Computed values

Calculations on the reaction Al(acac)(CH3)2* → Al(CH3)2* + acac* on Ru(10-15) (acac: acetylacetonate) with RPBE//rev-vdW-DF2 (remark: this method puts whole depositions too far uphill) yield a reaction energy relative to isolated adsorbed species, without coadsorbate interactions of -0.67 eV.

With r2SCAN+rVV10//rev-vdW-DF2, we obtain for H loss from adsorbed C$_{2}$H$_{6}$ to give C$_{2}$H$_{5}$* and H* on β-Mo$_{2}$N(001) with Mo/N termination (remark: not checked against measurements) a reaction energy relative to isolated adsorbed species, without coadsorbate interactions of -0.13 eV.

Calculations on the bond scission of adsorbed SiH$_{2}$I$_{2}$ that gives SiHI$_{2}$* and H* on molybdenum (111) with optB88-vdW//rev-vdW-DF2 (remark: not checked against measurements) yield a reaction energy relative to isolated adsorbed species, without coadsorbate interactions of -2.17 eV.

With RPBE//rev-vdW-DF2, we obtain for MoBr$_{4}$(a) + Si(a) → MoBr$_{3}$(a) + SiBr(a) on tetragonal MoSi$_{2}$(112) (Si-terminated) (remark: this method puts whole depositions too far uphill; the surface itself rearranges) a reaction energy relative to isolated adsorbed species, without coadsorbate interactions of -1.60 eV.

With rev-vdW-DF2//r2SCAN+rVV10, we obtain for the reaction O-H* + Ta(NtBu)(NMe2)3 → O-Ta(NHtBu)(NMe2)3* (Ta(NtBu)(NMe2)3 = (tert-butylimido)tris(dimethylamido)tantalum) on SiOCH model surface of methylated a-SiO$_{2}$ (2.8 Si-CH$_{3}$/nm², 1.4 OH/nm²) (surface cell area 1.45 nm²) (remark: not checked against measurements; one patch of a glass that a learned potential made; the slab may have a lower form) a ΔE$_{r}$ for forming the adsorbed products from the non-interacting reactants of -1.83 eV.

With rev-vdW-DF2//r2SCAN+rVV10, we obtain for the reaction C (adatom) + Ge (top layer) → C (top layer) + Ge (adatom) (an adatom's exchange into the top layer) on clean Si(001)-2×1, with its top layer of Ge (2.36 nm² cell) (remark: not checked against measurements) a Δ$_{r}$E of -1.22 eV and a reaction energy for forming the product at the most favorable site found of -1.42 eV.

With HSE06-D3(BJ)//r2SCAN+rVV10 with a ωB97M-V cluster correction, we obtain for the etch step (*Si)SiCl3 + *Si-Cl → *Si-*Si + SiCl4(g) (SiCl4 leaving, with a neighbour's Cl; once the site has reacted with 2 Cl2) on Si(100)-(2×1), with one Cl on each dimer atom (1.18 nm² cell) (remark: r2SCAN+rVV10 missed its lab check on desorption; includes the strain of a crowded layer) an energy change of reaction through to fully separated products of -0.24 eV.

Calculations on the reaction Al(acac)(CH3)* → Al(acac)* + CH3* on Rh(211) (acac: acetylacetonate) with rev-vdW-DF2 (remark: this method puts whole depositions too far uphill) yield a reaction energy relative to isolated adsorbed species, without coadsorbate interactions of -0.45 eV.

Calculations on decomposition of adsorbed CH$_{3}$CO to adsorbed CH$_{3}$ and adsorbed CO on the Ir(211) surface with optB88-vdW//rev-vdW-DF2 (remark: not checked against measurements) yield a reaction energy relative to isolated adsorbed species, without coadsorbate interactions of -0.74 eV.